[HSE06] Ca8Pd5AuZn2 in Fmm2 (remark: doubtful: it includes the strain energy of another functional's geometry): energy of mixing ΔE_mix (reference states: Ca₄Au₃Zn and Ca₄Pd₃Zn, both in space group Pmm2) = -10.21 meV per atom